Computed values

In<sub>3</sub>Se (Imm2) by HSE06 -> volume per atom 27.4 Å^3/atom
Y<sub>3</sub>PtZn<sub>2</sub> (P-3m1) by LAK -> density of states within about 0.2 eV of the Fermi energy 0.539 states/eV per atom
LaNi4Sb2 (R-3m) by MACE-MPA-0 (machine-learned potential) -> volume per atom 17.8 Å^3/atom
CdHfF<sub>6</sub> (P4/mmm), P4/mmm site ordering, fraction of unlike pairs = 67% by AM05 -> calculated E<sub>gap</sub> 4.49 eV